First-principles data

crystal  space group  system  expt.  theory  remark  result
Si3CGe2  P3m1  -1.5% biaxial strain parallel to (0001)  -  GFN1-xTB (tight binding)  -  volume 18.5 Å³/atom
Ru3Co  P-6m2  -  -  PBE  -  magnetic moment 0.30 μB/atom
Y3V3Tl2C2  P-4m2  -  -  PET-OMat-S (machine-learned potential)  -  formation energy -0.10 eV/atom
CePbIn2O6  R32  -  -  PBE  -  hole mass (harmonic mean over directions) 2.224 m_e
W3MoSe8  Imm2  +1% biaxial strain in the (001) plane  -  PBE+D3(BJ)  -  volume 20.2 Å³/atom
Nb3VWC5  R3m  -  -  PET-OMat-S (machine-learned potential)  -  volume 10.8 Å³/atom
bismuth selenobromide  Pnma  under uniaxial strain of -1.6% in the [100] direction  unstrained BiSeBr (Pnma): optical gap = 1.54 eV (light polarised E perpendicular to c)  HSE06@PBE  doubtful: the k-points may have missed a band edge, or a crossing of bands  calculated band gap 2.25 eV
ordered IrNiGe0.5Si0.5  P-6m2  -  -  MACE-MPA-0 (machine-learned potential)  -  bulk modulus 263 GPa
Na2H2SbCl  Pm  at 4 GPa  -  GW (G₀W₀@PBE)  -  calculated smallest direct gap 1.906 eV
InS  Fm-3m  -  -  r2SCAN  -  elastic constant C44 18.59 GPa; Poisson's ratio (Hill average) 0.421; longitudinal speed of sound in a polycrystal 3.853 km/s; transverse speed of sound in a polycrystal 1.427 km/s; elastic Debye temperature 171.2 K
ScAgTi2O6  I-42m  -  -  MACE-MPA-0 (machine-learned potential)  -  formation energy -2.70 eV/atom
CsCl-type PdAl  -  +1% biaxial strain in (110), no Poisson relaxation  -  MEAM (force field)  -  energy relative to the unstrained cell 2.836 meV/atom; mean in-plane stress, positive in tension 3.338 GPa